When SnSe in P21/m is calculated with r²SCAN (remark: The slope is steeper than 3 meV/K, far beyond any that we have tested, so it's doubtful; By 300 K the gap moves by over half of itself, which is too much for a theory of second order), the temperature coefficient of the conduction band edge at 300 K (fixed lattice) is -3.42 meV/K, the zero-point shift ΔE_CBM excluding lattice expansion is -160 meV and the fixed-lattice ΔE_CBM(300 K) is -1054 meV.
We ran r²SCAN on BaCu2O2 in I41/amd and found that its fixed-lattice dE_VBM/dT at 300 K is 0.23 meV/K, its VBM ZPR (fixed lattice) is 78 meV and its electron–phonon renormalisation of the valence band maximum at 300 K with fixed lattice parameters is 128 meV.
We ran r²SCAN on Ga4SbAs3 in P-43m and found that its temperature coefficient of the conduction band edge at 300 K (fixed lattice) is -0.09 meV/K, its zero-point shift ΔE_CBM excluding lattice expansion is -11 meV and its fixed-lattice ΔE_CBM(300 K) is -32 meV.
When zinc-blende BP is calculated with r²SCAN, the fixed-lattice dE_VBM/dT at 300 K is 0.07 meV/K, the VBM ZPR (fixed lattice) is 61 meV and the electron–phonon renormalisation of the valence band maximum at 300 K with fixed lattice parameters is 71 meV.
When monoclinic Ga2S3 is calculated with r²SCAN, the temperature coefficient of the conduction band edge at 300 K (fixed lattice) is -0.48 meV/K, the zero-point shift ΔE_CBM excluding lattice expansion is -81 meV and the fixed-lattice ΔE_CBM(300 K) is -183 meV.
We ran r²SCAN on B6As in R-3m and found that its fixed-lattice dE_VBM/dT at 300 K is 0.10 meV/K, its VBM ZPR (fixed lattice) is 84 meV and its electron–phonon renormalisation of the valence band maximum at 300 K with fixed lattice parameters is 96 meV.
We ran r²SCAN on MgGeO3 ilmenite and found that its temperature coefficient of the conduction band edge at 300 K (fixed lattice) is -0.27 meV/K, its zero-point shift ΔE_CBM excluding lattice expansion is -215 meV and its fixed-lattice ΔE_CBM(300 K) is -251 meV.
We ran r²SCAN on TiSnO4 in I41md and found that its temperature coefficient of the conduction band edge at 300 K (fixed lattice) is 0.00 meV/K, its zero-point shift ΔE_CBM excluding lattice expansion is -166 meV and its fixed-lattice ΔE_CBM(300 K) is -155 meV.
We ran r²SCAN on Cu3PS4 in Pmn21 and found that its temperature coefficient of the conduction band edge at 300 K (fixed lattice) is -0.42 meV/K, its zero-point shift ΔE_CBM excluding lattice expansion is -91 meV and its fixed-lattice ΔE_CBM(300 K) is -167 meV.
When rhombohedral YOF in R-3m is calculated with r²SCAN, the temperature coefficient of the conduction band edge at 300 K (fixed lattice) is -0.44 meV/K, the zero-point shift ΔE_CBM excluding lattice expansion is -358 meV and the fixed-lattice ΔE_CBM(300 K) is -415 meV.
We ran r²SCAN on CuBe2GaSe4 in I-42m and found that its fixed-lattice dE_VBM/dT at 300 K is 0.07 meV/K, its VBM ZPR (fixed lattice) is 30 meV and its electron–phonon renormalisation of the valence band maximum at 300 K with fixed lattice parameters is 43 meV.
When Sr2MgWO6 in I4/m is calculated with r²SCAN, the temperature coefficient of the conduction band edge at 300 K (fixed lattice) is -0.29 meV/K, the zero-point shift ΔE_CBM excluding lattice expansion is -250 meV and the fixed-lattice ΔE_CBM(300 K) is -299 meV.